Crystal	Symmetry	Functional	Remark	Highest-frequency Γ mode without LO–TO splitting [cm-1]
SrMgCl<sub>4</sub>	Cmc2<sub>1</sub>	DFT-PBE	without LO-TO splitting	301